crystal	space group	method	result
PdPtAu4	Amm2	r2SCAN	mean Bader basin volume (Pd) 15.3 Å³; mean Bader basin volume (Pt) 17.0 Å³; mean Bader basin volume (Au) 17.0 Å³
SrZnGa3	I4mm	r2SCAN	resistivity times mean free path along worst axis 22.5 ×10⁻¹⁶ Ω m²
Ca3Ag2	P4/mbm	r2SCAN	interband ε2 (0.5 eV) 77; interband ε2 (0.75 eV) 52; interband ε2 (1 eV) 34; interband ε2 (1.25 eV) 21; interband ε2 (1.5 eV) 13; interband ε2 (2 eV) 5.9
Ba2SnTe2S2	P21/m	r2SCAN+rVV10 shifted to the HSE06 gap	refractive index at 589 nm (along b) 2.56; refractive index at 589 nm (perpendicular to the bc plane) 2.68; refractive index at 589 nm (along c) 3.26
Nb4FeP	P4/mcc	r2SCAN	shear modulus 92.9 GPa; Young's modulus 240 GPa; Poisson ratio 0.29; density 8.02 g/cm³; hydrostatic bulk modulus 194 GPa; universal anisotropy index 0.02
Rb3CeSc2Se6	C2/m	HSE06	calculated least direct gap 2.88 eV
Sr2Pd6Ge3	P-62m	r2SCAN	mean Bader basin volume (Sr) 17.5 Å³; mean Bader basin volume (Pd) 20.6 Å³; mean Bader basin volume (Ge) 18.3 Å³
CsCo2AsBr8	R-3	r2SCAN+U+rVV10	electrons per atom (filled shells, Cs 5p) 6.0; band centre from the valence band top (filled shells, Cs 5p) -6.76 eV; electrons per atom (filled shells, Co 3d) 7.3; band centre from the valence band top (filled shells, Co 3d) -3.48 eV; electrons per atom (filled shells, As 4s) 2.0; band centre from the valence band top (filled shells, As 4s) -9.80 eV
Ca3Ag2AuIn3	P-62m	r2SCAN	permittivity at 633 nm (ε1) -9.6; permittivity at 633 nm (ε2) 18
Rb2MgPd2O6	C2/m	HSE06	calculated least direct gap 3.36 eV; calculated band gap with spin-orbit coupling 3.15 eV
TaNbInC	P-3m1	r2SCAN	unscreened plasma energy of free electrons 4.32 eV; least unscreened plasma energy over polarisations 3.03 eV; lowest plasmon 17.76 eV; sunlight absorbed by an opaque piece 47 %; daylight through a 10 nm film 25 %; width of hyperbolic range 0.00 eV
AgPtF6	C2/m	r2SCAN shifted to the HSE06 gap	refractive index at 589 nm (along c) 0.50; refractive index at 589 nm (along b) 0.73; refractive index at 589 nm (perpendicular to the bc plane) 1.45